Computed values

Within r²SCAN-D4//ωB97X-D3(BJ), gaseous SeO2(OH) (name: hydroxodioxoselenium) (remark: not checked against measurements) is found to have a vertical IP of 11.09 eV, an AIE of 10.38 eV, a VEA of 3.09 eV, an adiabatic EA of 3.64 eV and a first VDE of the corresponding monoanion of 3.85 eV. surface decomposition of CH2N* to CH2* + N* on the Si termination of TaSi2(10-12) was studied in optB88-vdW//rev-vdW-DF2 (remark: not checked against measurements; the surface itself rearranges), where its reaction energy for separately adsorbed reactants and products equals -0.58 eV. Within DD-r²SCAN, a carbon divacancy (V_C–V_C) in 4H-SiC (on the quasi-cubic site of C and the quasi-cubic site of C, net spin 0 μB at charge 0 and 1 μB at charge -1) (remark: such values missed their lab check) is found to have a Franck–Condon shift d_FC in charge state 0, from the geometry of charge state -1 of 0.49 eV, a S_HR in charge state 0, from the geometry of charge state -1 of 12, an effective vibrational quantum ħΩ at charge 0 along the generalized coordinate Q between charge states 0 and -1 of 36 meV, a Franck–Condon shift d_FC in charge state -1, from the geometry of charge state 0 of 0.44 eV, a S_HR in charge state -1, from the geometry of charge state 0 of 11 and an effective vibrational quantum ħΩ at charge -1 along the generalized coordinate Q between charge states 0 and -1 of 36 meV. Random vacancies on the Ru sublattice of RuAl (Pm-3m, no. 221) (2.8 per 100 lattice sites, or 6% of the Ru sites) was studied in LDA on PBEsol geometries, where its density of states at the Fermi level equals 0.79 states/(eV atom). Within scalar-relativistic r²SCAN, the F + Kr system (two neutral atoms in free space) (lowest electronic state found, relative to the separate atoms) (remark: not checked against measurements) is found to have an interaction energy ΔE_int at 1.6 Å of 3.141 eV, an interaction energy ΔE_int at 1.8 Å of 1.003 eV, an interaction energy ΔE_int at 2 Å of 0.128 eV, an interaction energy ΔE_int at 2.2 Å of -0.170 eV and an interaction energy ΔE_int at 2.4 Å of -0.227 eV. the aqueous cleavage of the Zn-O bond of Zn(OH)(H2O)2-OIn(OH)2(H2O) (a cluster model of an oxide of In, Ga, Zn or Sn, such as IGZO or ITO) by OH⁻ (3 further explicit waters, etchant at 1 mol/L, hydrolysis) was studied in ωB97M-V/SMD//B3LYP-D4 (remark: this method missed its lab check; includes the metal's uptake of water; the metal may hold too few waters; forms with a further bridge, which can be much lower, were left out), where its electronic energy of the pre-reaction complex with respect to the separated reactants equals -128.2 kJ mol⁻¹, its TS electronic energy relative to free reactants (Zn-O bond breaking) equals -78.6 kJ mol⁻¹ and its electronic energy of the post-reactive complex measured from the reactants at infinite separation equals -106.1 kJ mol⁻¹. The jump of one solute Cu atom into a neighboring Ir vacancy in Ir (Fm-3m) (2.72 Å jump with fractional vector 0, 0.5, 0.5) was studied in DFT (PBEsol) (remark: not checked against measurements), where its activation barrier for the jump equals 0.89 eV. the gas-phase reaction Y(hmds)3 → Y(hmds)2 + hmds (hmds: bis(trimethylsilyl)amido) was studied in r²SCAN-D4//PBE0-D3(BJ) (remark: not checked against measurements; the functionals disagree widely), where its bond strength as the dissociation enthalpy at T = 298 K equals 465.6 kJ mol⁻¹. Within ωB97M-V//r²SCAN+rVV10, the etch step (*Si)SiH2F → *SiF + SiH2(g) (SiH2 leaving) on Si(111) covered by 1 ML H (one per top Si atom) (1.15 nm² cell) (remark: r2SCAN+rVV10 missed its lab check on barriers; the products lie above the transition state; the saddle covers only part of the step) is found to have an E_act of 2.46 eV. The reaction Si-CH3 + H2 → Si-H + CH4 of one molecule with one Si-CH3 bond in OSG (SiCOH) with two methyl groups per three Si atoms (modeled as Si27C18O45H54) (at the bond with the lowest transition state found) was studied in r²SCAN on r²SCAN+rVV10 geometries (remark: barely checked against measurements; the glass is a bond-switching model; probably about 0.2 eV too low, to judge by coupled cluster on molecules), where its activation barrier ΔE‡ referenced to the molecule's most stable precursor state at the bond equals 2.87 eV. Within DFT (PBEsol), a 3-atom Mg cluster on bare cubic TaN(100), distorted (lowest flat-lying form) (remark: a soft, vacancy-free slab, unlike the real crystal) is found to have a d_min(Mg-Mg) in the cluster of 3.08 Å, a d_min(N_surf) of 2.15 Å, a total Hirshfeld spin moment of the cluster of 0.0 μ_B and an adhesion energy from a single-point free-cluster reference at the supported geometry (positive if bound) of 4.56 eV. Within transition-state theory on rev-vdW-DF2//r²SCAN+rVV10, the reaction O-H* + Ru(dmpd)2 → O-Ru(dmpd)* + Hdmpd (Ru(dmpd)2 = bis(2,4-dimethylpentadienyl)ruthenium) on a-MoO3 surface (4.1 OH nm⁻²) representing the native oxide of molybdenum (1.46 nm² cell, gas at 10 Pa) (remark: this method missed its lab check on sticking probabilities; an upper limit; from a constrained structure, not a true saddle; one patch of a glass that a learned potential made; with estimated vibrations) is found to have a log10 of the probability of reaction per gas-surface collision at 250 °C of -10.2.